DFT results

tetragonal VNi$_{3}$(112)/fcc Cu(111) interface by r2SCAN+rVV10 -> ideal work of separation (W$_{sep}$) 4.42 J/m^2, minimum interfacial distance 2.49 Å, contact potential difference 0.0871 eV